Compound & Space group & Functional & Hole mass (harmonic mean over directions) [m_e] \\
\hline
monoclinic Hf₂N₂O & Cc & GLLB-SC & 1.406 \\